compound & theory & remark & binding energy of the free neutral atom to the sheet (positive if bound) [eV] \\
\hline
boron interstitial embedded in the layer of an unsupported 2H-MoSe2 monolayer & HSE06 & not checked against measurements & 3.55 \\
free-standing 2H-WS2 monolayer with an adsorbed Cs atom & r2SCAN+rVV10 & depends on the cell's size; not checked against measurements & 1.88 \\
an adatom of Ni on free-standing monolayer phosphorene & r2SCAN+rVV10 & not checked against measurements & 3.96 \\
free-standing InSe monolayer with an Bi adatom & rev-vdW-DF2 & not checked against measurements & 0.39 \\
free-standing 2H-WSe2 monolayer with an adsorbed I atom & rev-vdW-DF2 & not checked against measurements & 0.73 \\
free-standing 2H-MoTe2 monolayer with an adsorbed H atom & r2SCAN+rVV10 & the same atoms are lower as another defect; not checked against measurements & 0.75 \\
an adatom of H on free-standing monolayer MoS2 (2H) under 2% biaxial tension & HSE06 & not checked against measurements & 0.78 \\
C adatom on freestanding monolayer 1T-HfS2 & HSE06 & the same atoms are lower as another defect; not checked against measurements & 3.17 \\
an adatom of Pd on free-standing monolayer 1T-PtSe2 & HSE06 & not checked against measurements & 1.74 \\
sulfur adatom on free-standing monolayer hexagonal BN & HSE06 & not checked against measurements & 0.56 \\
extra Au atom on the S side of free-standing Janus monolayer MoSSe in the 2H phase & HSE06 & not checked against measurements & 0.48 \\
Pd adatom on freestanding monolayer 1T-SnS2 & rev-vdW-DF2 & not checked against measurements & 3.45 \\